Simulation summary

At the DFT (PBEsol) level, vacancy-compensated Sr-doped Pca2₁ HfO2, Sr on 3.12% of cation sites and vacancies on 1.56% of O sites (zero external stress, one special quasi-random Hf31SrO63 cell, domain-wall-free switching with interchange of the spacer and polar layers) (remark: not checked against measurements; another path to the same state is lower) shows an energy barrier to polarisation reversal, ΔE_b of 95.8 meV per formula unit.
According to DFT-LDA, polar orthorhombic HfO2 with Ti substituting for 25% of the cations (zero external stress, one special quasi-random Hf24Ti8O64 cell, domain-wall-free switching with interchange of the spacer and polar layers) (remark: not checked against measurements) has an energy barrier to polarisation reversal, ΔE_b of 61.5 meV per formula unit, an energy difference between the reversed and initial states at fixed dopant positions of -1.4 meV per formula unit and a c-axis spontaneous polarization, half the polarization change on switching of 59.4 μC/cm².
According to DFT (PBEsol), polar orthorhombic (Pca21) HfO2 with Sc on 3.12% of the cation sites and F on 1.56% of the anion sites (σ = 0, Hf31ScO63F SQS (one configuration), homogeneous P reversal through P4_2/nmc) (remark: not checked against measurements) has an energy barrier to polarisation reversal, ΔE_b of 80.3 meV per formula unit, an energy difference between the reversed and initial states at fixed dopant positions of 3.3 meV per formula unit and a c-axis spontaneous polarization, half the polarization change on switching of 53.1 μC/cm².
According to r2SCAN meta-GGA, V-substituted orthorhombic Pca2_1 HfO2 (V on 12.5% of cation sites) compensated by vacancies on 3.12% of cation sites (zero stress, single Hf27V4O64 SQS, homogeneous polarization switching via Pbcm, O ions crossing the cation planes) (remark: not checked against measurements) has an energy barrier to polarisation reversal, ΔE_b of 171.9 meV per formula unit, an energy difference between the reversed and initial states at fixed dopant positions of 5.6 meV per formula unit and a c-axis spontaneous polarization, half the polarization change on switching of 82.6 μC/cm².